Computed values

crystal	symmetry	theory	result
BeAlF5	I-4, no. 82	r2SCAN	crystal density 3.18 g/cm3; energy above the lowest-energy combination of other phases 21 meV/atom; energy of cohesion 5.38 eV/atom
Na13Ca2U2P3	P-3m1, no. 164	PET-OMat, harmonic, on a structure that the potential relaxed and DFT didn't	lowest zone-center optical phonon frequency (MLIP, imaginary shown as negative) 8 cm⁻¹; highest Γ-point phonon frequency without LO-TO splitting (machine-learning potential) 301 cm⁻¹; lowest phonon frequency at cell-doubling wavevectors from a machine-learning potential (negative if imaginary) 3 cm⁻¹; most negative phonon frequency (MLIP, 0 if no imaginary modes) 0 cm⁻¹; MLIP maximum phonon frequency 301 cm⁻¹; MLIP-predicted mean phonon wavenumber 116 cm⁻¹